Calculated properties

Compound  Symmetry  System  Theory  Result
Sb4As2Te3  P-3m1  -  r²SCAN+D4  shear modulus 23 GPa; tensile modulus 58 GPa
trigonal Ca₂Mg₇Tc(CN₂)₁₀  No. 164  double counting: fixed, bands: r2scan, kelvin: 600  r²SCAN+DMFT at 600 K with a fixed double counting, paramagnetic  charge gap of the paramagnetic DMFT solution 0.0 eV; maximum single-axis long-lived local moment of the paramagnetic phase from DMFT 0.66 Bohr magnetons
Sn2(PO4)Cl  Ama2  reaction: cathode_Li  the RPA on a reaction (on r²SCAN's orbitals)  average discharge voltage to a 1.5 V cutoff vs. Li metal (RPA) 2.60 V
BiAs  C2/m  (100) surface  r²SCAN+rVV10  E_surf 0.28 J/m^2
orthorhombic ZnMnVN₃  No. 20  -  DFT (r2SCAN)  volume per atom 11.5 A^3/atom
trigonal Si₂O₃I₂  No. 150  -  r²SCAN+rVV10  formation energy -2.04 eV atom⁻¹
L10 MnRh  -  -  DFT (PBEsol)  volumetric mass density 10.32 g cm⁻³; energy relative to the most stable decomposition products -93 meV per atom; total density of states (TDOS) at E_F 0.56 per eV per atom
monoclinic LaYHfSe₅  No. 14  -  r²SCAN+rVV10  formation energy -2.00 eV atom⁻¹
tetragonal Ca₂CuNiN₂  No. 136  -  DFT (PBEsol)  calculated energy gap 0.00 eV
triclinic Zn₂MnWS₆  No. 1  -  r²SCAN+rVV10  volumetric mass density 4.91 g cm⁻³; energy relative to the most stable decomposition products 67 meV per atom; atomisation energy per atom 4.21 eV atom⁻¹; total density of states (TDOS) at E_F 0.08 per eV per atom
monoclinic La₂PtO₅  No. 12  -  DFT (r2SCAN)  volumetric mass density 8.03 g cm⁻³; energy relative to the most stable decomposition products 22 meV per atom; atomisation energy per atom 6.07 eV atom⁻¹
cubic LiCuFe₃Se₄  No. 215  -  hybrid DFT (HSE06)  calculated direct band gap 2.57 eV
tetragonal Ti₂CrAl₅(112) surface  No. 123  -  DFT (r2SCAN)  E_surf 1.52 J/m^2
tetragonal Mn₃Co  No. 136  -  DFT (r2SCAN)  incompressibility 108 GPa
monoclinic GdBi₃O₆  No. 8  -  r²SCAN+rVV10  formation energy -1.96 eV atom⁻¹
MnCoAl  P42/mnm  (110) surface  DFT (r2SCAN)  vacuum work function 3.67 eV